With r2SCAN, we obtain for Ac2HfN2O2 in No. 139 an onset of strong absorption (10 per μm) of 3.765 eV, a reflectance at 589 nm of 19.05 %, a refractive index at 589 nm of 2.507, an extinction coefficient at 589 nm of 0.300, a refractive index at 193 nm of 2.712 and an extinction coefficient at 193 nm of 1.056.
Calculations on Li2SiSe3 in No. 9 with PBEsol yield a shear modulus (Hill average) of 11.50 GPa, a Young's modulus (Hill average) of 30.63 GPa, a Poisson's ratio (Hill average) of 0.332, a longitudinal speed of sound in a polycrystal of 3.649 km/s and a transverse speed of sound in a polycrystal of 1.830 km/s.
With r²SCAN+D3(BJ), we obtain for OsCl4 in Cmmm (-1% biaxial strain in the (001) plane) a theoretical band gap of 1.0 eV.
Calculations on Fe4Sb4Se3S in No. 1 (pressurized to 5 GPa) with HSE06 yield a theoretical smallest direct gap of 1.588 eV.